Calculated properties

[PBEsol + Boltzmann transport] P63/mmc Al3Ir(11-20) with a flat, clean surface, 1×1 surface unit cell (remark: the same calculation in r2SCAN missed its lab check on pure metals): diffuseness 1 - p of electron scattering (share of drift momentum lost, 0 if specular) = 0.325, added resistivity times thickness per surface of a thick film (averaged over current directions) = 13.29 μΩ cm nm, added resistivity times thickness per surface of a thick film (current along [1-100]) = 25.62 μΩ cm nm, added resistivity times thickness per surface of a thick film (current along [0001]) = 1.10 μΩ cm nm, diffuseness 1 - p of electron scattering (share of drift momentum lost, 0 if specular) (before relaxation) = 0.488, added resistivity times thickness per surface of a thick film (if it were fully diffuse) = 40.90 μΩ cm nm